r²SCAN predicts that the (100) surface of ScZrTiAl (space group P4/nmm) (4.2 Å film) has a density of electronic states g(E) within roughly 0.2 eV on either side of the Fermi level of 1.389 states/eV per atom.
LDA gives an Y$_{2}$RhAl$_{4}$Ge$_{2}$(001) slab (space group I4/mmm, #139) (film 9.8 angstroms in thickness) a density of electronic states g(E) within roughly 0.2 eV on either side of the Fermi level of 0.634 states/eV per atom.
LDA gives Ti$_{3}$In (space group Pm$\bar{3}$m, #221) a density of electronic states g(E) within roughly 0.2 eV on either side of the Fermi level of 1.095 states/eV per atom.
GGA-PBEsol predicts that a thin (110)-oriented layer of MnFe$_{2}$PdNi$_{2}$ (thickness ≈ 7 Å) has a density of electronic states g(E) within roughly 0.2 eV on either side of the Fermi level of 0.844 states/eV per atom, a spin polarization P close to the Fermi level of -60.10 % and a largest on-site spin moment of 4.006 μ_B.
TM predicts that VCoNi$_{2}$Si$_{5}$ (space group Imm2, #44) has a density of electronic states g(E) within roughly 0.2 eV on either side of the Fermi level of 0.393 states/eV per atom.
GGA-PBEsol predicts that an Y$_{2}$Pt$_{2}$In$_{3}$(001) slab (space group C2/m, #12) (film 6.8 angstroms in thickness) has a density of electronic states g(E) within roughly 0.2 eV on either side of the Fermi level of 0.640 states/eV per atom.
HSE predicts that a LaScNi$_{2}$Ga$_{2}$(10$\bar{1}$0) slab (space group P$\bar{3}$m1, #164) (film 3.7 angstroms in thickness) has a density of electronic states g(E) within roughly 0.2 eV on either side of the Fermi level of 0.640 states/eV per atom.
r²SCAN gives a Ti$_{8}$ZnSb$_{2}$(001) slab (space group C2/m, #12) (film 12.7 angstroms in thickness) a density of electronic states g(E) within roughly 0.2 eV on either side of the Fermi level of 1.220 states/eV per atom.